Simulation summary

LaAuOSe [P2<sub>1</sub>] by r²SCAN+rVV10 -> mean Bader atomic volume of lanthanum 19.5 Å^3, mean Bader atomic volume of gold 25.4 Å^3, mean Bader atomic volume of oxygen 13.7 Å^3, mean Bader atomic volume of selenium 29.1 Å^3
Tl2GeI2Cl2 [I4/mmm] by r²SCAN+rVV10 -> mean Bader atomic volume of thallium 32.0 Å^3, mean Bader atomic volume of germanium 16.0 Å^3, mean Bader atomic volume of iodine 48.5 Å^3, mean Bader atomic volume of chlorine 26.9 Å^3
InNb<sub>2</sub>F<sub>11</sub> [Ibam] by r²SCAN -> mean Bader atomic volume of indium 28.7 Å^3, mean Bader atomic volume of niobium 8.8 Å^3, mean Bader atomic volume of fluorine 15.2 Å^3
HfBi<sub>2</sub> [Pnnm] by r²SCAN+rVV10 -> mean Bader atomic volume of hafnium 16.9 Å^3, mean Bader atomic volume of bismuth 31.2 Å^3